Computed values

At the r2SCAN level, Zr20Sb12N3I (P-31m) shows a net magnetic moment μ of 0.00 μB per atom.